compound	space group	system	method	remark	result
MgZnSbI	P3m1	-	DFT-LDA	doubtful: the cell is unstable against strain in DFT	elastic constant C11 41.84 GPa; elastic constant C12 48.73 GPa; elastic constant C13 19.69 GPa; elastic constant C33 39.94 GPa; elastic constant C44 6.15 GPa
rock-salt hafnium carbide	-	+1% biaxial strain in the (110) plane	DFT (PBEsol)	-	average volume per atom 12.4 Å3/atom